First-principles data

PuPm3Cs3S8 (R-3m) by HSE06 hybrid DFT (remark: 4f levels left out) → calculated minimum direct energy gap 2.13 eV
Ni2CaO4 (C2/m) by r²SCAN+U → mass density 4.68 g cm⁻³
IrRuLa4 (Cmmm) by r2SCAN meta-GGA → N_5d(EF) of La in states/(eV·La atom) 0.68, N_4f(EF) of La in states/(eV·La atom) 0.062, N_4d(EF) of Ru in states/(eV·Ru atom) 0.14, N_5d(EF) of Ir in states/(eV·Ir atom) 0.11
Pt2BaSi2 (C2/m) by r2SCAN meta-GGA → density of electronic states at εF 0.28 per eV per atom